Simulation summary

monoclinic CoTeBr [C2/m, no. 12], 2D sheet, 5-layer-thick film by DFT-r2SCAN -> VBM depth below vacuum 5.3 eV
pucherite (bismuth orthovanadate), (010) slab, 17.8 Å slab by r2SCAN+rVV10 -> VBM depth below vacuum 7.6 eV
Hf3PtS8, neutral Pt-on-Hf antisite (site 1 of 2) in a sheet, 36-atom cell by DFT-HSE06 -> VBM depth below vacuum 6.9 eV
AcFBrI, S substituting for F in a sheet, 1 in 9 by r2SCAN+rVV10 (remark: doubtful) -> VBM depth below vacuum 6.7 eV